## hydroxylated monoclinic HfO2(-111) surface (2.3 terminal OH/nm², 2.3 bridging OH/nm²), surface Hf atom (bonded to 6 O, and to N of the adsorbate; 1.5 Å below the adsorbate-free surface's top heavy atom) beside intact adsorbed HNEt2, coverage = 0.76/nm2
PBEsol ΔSCF on r2SCAN+rVV10 geometries results
remark: its lab check passed, but had no case like this; less sure for a transition metal in a compound
Hf 4f7/2 core-level shift with respect to the substrate line: 0.15 eV